Simulation summary

Calculations on the (001) surface of ZrSe3 (P21/m) with r2SCAN+rVV10 yield an ionization potential of 5.6 eV.
Calculations on PtWO$_{4}$ (100) (Cmmm) with r2SCAN+U yield a surface energy of 0.0 J/m2.